Calculated properties

crystal  symmetry  functional  result
YbIn3  Pm-3m  r2SCAN meta-GGA  5d-projected electron count per Yb site in the occupied bands 2.2; occupied Yb 5d band center relative to the Fermi level -2.95 eV; 4f-projected electron count per Yb site in the occupied bands 13.7; occupied Yb 4f band center relative to the Fermi level -0.49 eV; 5s-projected electron count per In site in the occupied bands 1.0; occupied In 5s band center relative to the Fermi level -5.40 eV
RbPbMn2Cl8  P-3  r²SCAN+U+rVV10  electron effective mass m_n* (density of states) 0.53 mₑ; N_c at room temperature 9.6e+18 per cm³; separation between the lowest conduction band and the next one of the same spin 4.74 eV; energy of the opposite-spin conduction band minimum above the CBM 4.02 eV; m_h 5.2 mₑ; hole density-of-states effective mass 6.5 mₑ
YGaAl4  Immm  r2SCAN meta-GGA  electric field gradient V_zz at Al 2.03 ×10²¹ V/m²; EFG asymmetry (Al) 0.29; modulus of the aluminum nuclear quadrupole coupling e²Qq/h 7.21 MHz; highest nuclear quadrupole resonance frequency of aluminum 2.13 MHz
Co3Mn3Nb2O16  P1  r²SCAN+U  2p-projected electron count per O site in the occupied bands 4.8; band center ε_2p − E_VBM of occupied O states -3.02 eV